Formula  Symmetry  System  Theory  Remark  Lowest Γ-point phonon frequency excluding acoustic modes (imaginary reported as negative) [cm^-1]
cubic TiSrO3  -  -  vdW-DF-cx  -  56.63
AlNaSi  P4/nmm, tetragonal  +1.5% strain along [001], no Poisson relaxation  PET-MAD-S 1.6 (machine-learned potential)  -  126.8
rutile (TiO2)  -  -  GGA-PBE  doubtful  -91.34
chalcopyrite ZnGeAs2  -  +1.5% uniaxial deformation along [001]  GGA-PBE  -  66.72
InSc2YN4  I-4m2, tetragonal  +2% equibiaxial strain in (001)  GGA-PBE  -  44.02
Al2GaInSb4  Pmm2, orthorhombic  at 4 gigapascals  PET-OMAD-S (machine-learned potential)  -  31.65
GeSi3  R3m, rhombohedral  under biaxial strain of +2% in the (0001) plane, other dimensions fixed  GGA-PBEsol  -  91.40
Cd5SeTe4  R3m, rhombohedral  -  GGA-PBEsol  -  20.35
BN  Fmm2, orthorhombic  under biaxial strain of +2.4% in the (010) plane, other dimensions fixed  rev-vdW-DF2  -  750.9
1T-SnSe2  P-3m1, trigonal  under +5.4% shear between [1-100] and [0001]  SevenNet-l3i5+D3(BJ) (machine-learned potential)  -  106.7
CuSrPbO3  Imm2, orthorhombic  -  SevenNet-l3i5 (machine-learned potential)  -  -119.2
YLuAl4C4  P4/m  -  PET-MAD-S 1.6 (machine-learned potential)  -  -98.25
HgPbSSe  Pmm2  -  SevenNet-0 (machine-learned potential)  -  11.12
Al2MgO4  Imma, orthorhombic  under biaxial strain of +2.4% in the (010) plane, other dimensions fixed  GGA-PBE  -  209.7
Cd2SSe  R3m, rhombohedral  +1% equibiaxial strain in (0001)  Stillinger-Weber (force field)  -  84.37
Ti2GaAl  P4/mmm  +1.5% biaxial strain in the (001) plane  DFT-LDA  -  158.7